r2SCAN+rVV10 predicts that HfTiMnNi (P4mm, no. 99) has a density of states within about 0.2 eV of the Fermi energy of 0.648 states/eV per atom and a Fermi-surface average of v_F of 3.503 10⁵ m/s.